{"compound": "Cu2GaAlO4", "space_group": "C2/m, No. 12", "method": "PBEsol+U", "remark": "doubtful", "hole mass (harmonic mean over directions) [m_e]": 2.352}
{"compound": "Mn2MgF6", "space_group": "P-3m1, No. 164", "method": "DFT-PBE", "remark": "not the ground state; doubtful", "hole mass (harmonic mean over directions) [m_e]": 4.120}
{"compound": "BaCl2", "space_group": "P-62m", "system": "-0.5% uniaxial strain along [11-20]", "method": "DFT (LDA)", "hole mass (harmonic mean over directions) [m_e]": 1.073}
{"compound": "RbAgAu6S4", "space_group": "Cm", "system": "+2% uniaxial strain along [010], other dimensions held", "method": "DFT-PBE", "hole mass (harmonic mean over directions) [m_e]": 1.895, "energy relative to the unstrained cell [meV/atom]": 4.806, "uniaxial stress, positive in tension [GPa]": 2.787}
{"compound": "LuScTa2O8", "space_group": "Cm, No. 8", "system": "-3% uniaxial strain along [100]", "method": "DFT-r2SCAN", "remark": "doubtful", "hole mass (harmonic mean over directions) [m_e]": 6.035}
{"compound": "YScAlN3", "space_group": "Imm2", "method": "DFT-PBEsol", "hole mass (harmonic mean over directions) [m_e]": 0.376}
{"compound": "Zn2HfSnO6", "space_group": "R3", "system": "+1.5% shear strain between [0001] and [11-20]", "method": "DFT-r2SCAN", "remark": "doubtful", "hole mass (harmonic mean over directions) [m_e]": 3.334}
{"compound": "In5Al2PAs6", "space_group": "Imm2, No. 44", "system": "-1.5% biaxial strain in the (001) plane", "method": "DFT-PBEsol", "remark": "doubtful: the gap is so narrow that the bands may be inverted", "hole mass (harmonic mean over directions) [m_e]": 0.060}
{"compound": "Mg2GeSiO6", "space_group": "R3, No. 146", "method": "DFT-r2SCAN", "hole mass (harmonic mean over directions) [m_e]": 2.186}
{"compound": "silica", "space_group": "Ima2, No. 46", "method": "GLLB-SC", "remark": "doubtful", "hole mass (harmonic mean over directions) [m_e]": 4.455}
{"compound": "Zr2Si2SO7", "space_group": "Cm, No. 8", "method": "DFT-r2SCAN", "hole mass (harmonic mean over directions) [m_e]": 1.574}
{"compound": "trigonal yttrium oxyfluoride", "method": "DFT-PBEsol", "hole mass (harmonic mean over directions) [m_e]": 2.650}
{"compound": "InGaAl2O6", "space_group": "Cm, No. 8", "system": "+1.5% uniaxial strain along [001]", "method": "GLLB-SC", "remark": "doubtful", "hole mass (harmonic mean over directions) [m_e]": 1.950}
{"compound": "Lu4Ti3O12", "space_group": "R-3, No. 148", "method": "DFT-PBE", "hole mass (harmonic mean over directions) [m_e]": 0.918, "shear modulus (Hill average) [GPa]": 89.12, "Young's modulus (Hill average) [GPa]": 225.7, "elastic constant C11 [GPa]": 340.4, "elastic constant C12 [GPa]": 158.2}
{"compound": "Ta2NbVO10", "space_group": "Pm, No. 6", "system": "+2% biaxial strain in the (100) plane", "method": "DFT-PBE", "remark": "doubtful", "hole mass (harmonic mean over directions) [m_e]": 2.888}
{"compound": "B3N2As", "space_group": "Cm, No. 8", "method": "GFN1-xTB (tight binding)", "hole mass (harmonic mean over directions) [m_e]": 0.592, "shear modulus (Hill average) [GPa]": 83.46, "Young's modulus (Hill average) [GPa]": 213.8, "Poisson's ratio (Hill average)": 0.281, "longitudinal speed of sound in a polycrystal [km/s]": 8.665}